r2SCAN+rVV10 gives trigonal Na2TeI6 (P-31m, #162) a calculated energy band gap of 1.7 eV. PBEsol predicts that hexagonal manganese iron carbide MnFeC (P6_3mc, #186) has an E_form of 0.0 eV per atom. r2SCAN gives B2 VRu (ISPIN = 1) a bulk modulus of 272 GPa. r2SCAN gives monoclinic platinum titanium oxide PtTi2O6 (P2_1/c, #14) a ρ of 6.87 g/cm^3, an energy relative to the most stable decomposition products of 6 meV atom⁻¹ and a crystal binding energy relative to isolated atoms of 5.99 eV per atom. r2SCAN gives monoclinic Pd8Ag9Ga15 intermetallic (C2/m, #12) (ISPIN = 1) an atomic volume of 16 Å³ per atom. r2SCAN+rVV10 predicts that hexagonal zirconium telluride Zr2Te5 (P6_3/mmc, #194) has an E_form of -0.7 eV per atom. r2SCAN gives tetragonal yttrium niobium fluoride YNbF6 (P4_2/mcm, #132) (remark: the magnetic order is undecided) a maximum local moment m_max of 1.02 μ_B, a magnetic polarization J of 0.00 T and a magnetic energy difference ΔE = E_other − E_FM (lowest-energy other order) of 0.0 meV per magnetic atom. r2SCAN+U gives orthorhombic iron molybdenum oxide FeMoO3 (Pnma, #62) a G-modulus of 51 GPa and an E-modulus of 138 GPa. HSE06 predicts that orthorhombic copper indium oxide CuInO3 (Pnma, #62) has a magnetic moment per atom of 0.0 μ_B/atom. r2SCAN+U predicts that Y2V2O7 (Fd-3m) has an atomic volume of 11 Å³ per atom. r2SCAN+rVV10 predicts that monoclinic molybdenum selenide MoSe (P2_1/m, #11) has a magnetic moment per atom of 0.0 μ_B/atom. r2SCAN gives Sr2NiRh2 (P-3m1) (remark: the magnetic order is undecided) a magnetic moment per atom of 0.0 μ_B/atom. r2SCAN predicts that triclinic bismuth tantalum oxide Bi3TaO8 (P-1, #2) has a ρ of 8.97 g/cm^3, an energy relative to the most stable decomposition products of 14 meV atom⁻¹ and a crystal binding energy relative to isolated atoms of 4.85 eV per atom. r2SCAN+rVV10 predicts that monoclinic TaOI2Cl (C2/m, #12) has an E_form of -1.5 eV per atom. r2SCAN predicts that monoclinic tantalum vanadium germanide TaVGe2 (P2_1/m, #11) has a ρ of 9.94 g/cm^3, an energy relative to the most stable decomposition products of 247 meV atom⁻¹, a crystal binding energy relative to isolated atoms of 5.20 eV per atom and a density of states at the Fermi energy of 0.55 per eV per atom. r2SCAN gives trigonal Ca2CuGe2As (P3m1, #156) a magnetic moment per atom of 0.0 μ_B/atom.